Calculated properties

| Compound | Symmetry | Method | Result | expt. |
|---|---|---|---|---|
| Tc3CsTe3 | #176 | r²SCAN+rVV10 | atomic volume 28.4 Å3/atom | - |
| VTcF6 | R-3 | HSE06 hybrid DFT | Heyd–Scuseria–Ernzerhof (HSE06) energy gap E_g 1.38 eV | - |
| emplectite CuBiS2 | - | HSE06+D3 | theoretical direct gap E_g^dir 1.68 eV; theoretical band gap in the presence of spin-orbit coupling 1.23 eV; ρ_calc 6.69 g cm⁻³; energy above the convex hull of competing phases 6 meV atom⁻¹ | band gap 1.65 eV (approximate value), density 6.429 g/cm³ (emplectite, calculated from X-ray cell) |
| CuNa2P | #194 | r2SCAN meta-GGA | magnetic moment per atom 0.00 μB/atom | - |
| VKAs | #129 | r2SCAN meta-GGA | atomic volume 29.9 Å3/atom | - |
| VOF | #31 | HSE06 hybrid DFT | theoretical direct gap E_g^dir 2.41 eV | - |
| TlAlO2 | Fd-3m | r2SCAN meta-GGA | heat of formation -2.27 eV per atom | - |
| Ta3SrAg3O10 | #42 | r2SCAN meta-GGA | ρ_calc 7.87 g cm⁻³; energy above the convex hull of competing phases 32 meV atom⁻¹; cohesive energy 6.08 eV per atom | - |
| Na3Fe2S4 | Cm | r²SCAN+rVV10 | heat of formation -0.97 eV per atom | - |
| TlMgSc (10-13) | #194 | r2SCAN meta-GGA | surface energy 1.07 J m⁻² | - |
| AgNdTe2 | #164 | HSEsol | heat of formation -1.10 eV per atom | - |
| K2Tl8Se5 | C2 | r²SCAN+rVV10 | magnetic moment per atom 0.00 μB/atom | - |